Simulation summary

crystal; case; theory; remark; result
gaseous Co(MeCp)H; name: hydrido(methylcyclopentadienyl)cobalt; G0W0@ωB97X-D3(BJ)//ωB97X-D3(BJ); not checked against measurements; "IE of occupied level 25, numbered from the top with degenerate levels merged 17.0 eV; IE of occupied level 26, numbered from the top with degenerate levels merged 17.9 eV; IE of occupied level 27, numbered from the top with degenerate levels merged 18.3 eV; IE of occupied level 28, numbered from the top with degenerate levels merged 21.6 eV; IE of occupied level 29, numbered from the top with degenerate levels merged 22.7 eV; IE of occupied level 30, numbered from the top with degenerate levels merged 24.0 eV"
gaseous Cu(nacnac)(PF3); name: (N,N'-dimethyl-2,4-pentanediiminato)(trifluorophosphine)copper; G0W0@ωB97X-D3(BJ)//ωB97X-D3(BJ); not checked against measurements; "IE of occupied level 25, numbered from the top with degenerate levels merged 18.1 eV; IE of occupied level 26, numbered from the top with degenerate levels merged 18.7 eV; IE of occupied level 27, numbered from the top with degenerate levels merged 19.5 eV; IE of occupied level 28, numbered from the top with degenerate levels merged 21.0 eV; IE of occupied level 29, numbered from the top with degenerate levels merged 21.9 eV; IE of occupied level 30, numbered from the top with degenerate levels merged 22.4 eV"
gaseous CoCl2(C2H4); name: dichloro(ethylene)cobalt; G0W0@ωB97X-D3(BJ)//ωB97X-D3(BJ); not checked against measurements; "IE of occupied level 25, numbered from the top with degenerate levels merged 21.2 eV; IE of occupied level 26, numbered from the top with degenerate levels merged 21.2 eV; IE of occupied level 27, numbered from the top with degenerate levels merged 24.0 eV; IE of occupied level 28, numbered from the top with degenerate levels merged 24.2 eV; IE of occupied level 29, numbered from the top with degenerate levels merged 26.3 eV"